First-principles data

Crystal & Symmetry & System & Theory & Result \\
\hline
La2Rh2SiGeN2 & Imma & at 7.5 GPa & r²SCAN & a 5.564 Å; cell parameter along the b axis 5.576 Å; lattice constant c 16.63 Å; volumetric mass density 7.884 g/cm^3; mean NN distance 2.080 Å; shortest Si–X distance (X in the first shell) 1.751 Å \\
indium gallium aluminum phosphide (In$_{2}$GaAl$_{2}$P$_{5}$) & I$\bar{4}$m2 & - & PBEsol & hole effective mass (harmonic mean over directions) 0.243 mₑ; arithmetic mean of the Voigt and Reuss shear moduli 40.31 GPa; Hill Young's modulus E$_{H}$ 103.1 GPa; C$_{11}$ 140.1 GPa; C$_{12}$ 34.17 GPa \\
alpha-bismuth & - & +1.5% [11$\bar{2}$0] uniaxial strain & r²SCAN & ΔE vs. the undeformed cell 1.094 meV/atom; uniaxial normal stress (compression negative) 0.669 GPa \\
intermetallic Rb$_{4}$ZrTiBi$_{4}$ & I222 & - & r²SCAN & average volume per atom 44.4 Å³ per atom \\